First-principles data

When Cl interstitial in amorphous In-Ga-Zn-O (In:Ga:Zn = 1:1:2) (site average) is calculated with DD-PBE0 + transition-state theory with r2SCAN prefactors (remark: a learned potential made the glass; not checked against measurements; a lower hop is often missed; one hop doesn't show how mobile it is), the log10 of the lowest-barrier Cl jump rate, s⁻¹, charge state -1, T = 100 °C is -7.8, the log10 of the lowest-barrier Cl jump rate, s⁻¹, charge state -1, T = 250 °C is -1.9 and the log10 of the lowest-barrier Cl jump rate, s⁻¹, charge state -1, T = 400 °C is 1.4.
When a single Cl-for-O substitution in amorphous-phase InGaZnO4 (site average) is calculated with HSE06 + transition-state theory with r2SCAN prefactors (remark: a learned potential made the glass; not checked against measurements; a lower hop is often missed; one hop doesn't show how mobile it is), the log10 of the lowest-barrier Cl jump rate, s⁻¹, charge state +1, T = 100 °C is -10.0, the log10 of the lowest-barrier Cl jump rate, s⁻¹, charge state +1, T = 250 °C is -3.4 and the log10 of the lowest-barrier Cl jump rate, s⁻¹, charge state +1, T = 400 °C is 0.3.
When Cl on O's site in amorphous In-Ga-Zn oxide (In:Ga:Zn = 1:3:2) (mean over sites) is calculated with HSE06 + transition-state theory with r2SCAN prefactors (remark: a learned potential made the glass; not checked against measurements; a lower hop is often missed; one hop doesn't show how mobile it is), the log10 of the lowest-barrier Cl jump rate, s⁻¹, charge state +1, T = 100 °C is -5.9, the log10 of the lowest-barrier Cl jump rate, s⁻¹, charge state +1, T = 250 °C is -0.5 and the log10 of the lowest-barrier Cl jump rate, s⁻¹, charge state +1, T = 400 °C is 2.5.